Simulation summary

PbCsCl2Br in #123, -1% axial strain in the [100] direction / DFT-PBEsol / average electron effective mass 0.20 m_e
cadmium(II) chloride in #166, (0001) in-plane biaxial strain of +2% / revPBE+D3(BJ) / average electron effective mass 0.37 m_e